ScGaS3 [R3c], on the lattice of InGaS3 by GGA-PBE -> calculated energy gap 1.34 eV
Mg$_2$GaIn$_3$O$_8$ [R-3m] by r²SCAN -> calculated energy gap 2.65 eV